crystal  case  method  remark  net Bader charge of the silicon atom in the ground state [e]  Si Bader charge (core-hole state, incl. hole charge) [e]  increase in the adsorbate's Bader electron population with the core hole (an overestimate of the charge transfer)
bare α-Al2O3(0001)  Si atom (in H8NSi3; bonded to 2 H and N, and to 3 O of the surface) of reacted trisilylamine (split into H8NSi3 (on Al and O) and H (on Al)), coverage 0.73 per nm²  r2SCAN on r2SCAN+rVV10 geometries  other products may be lower  2.94  2.41  0.50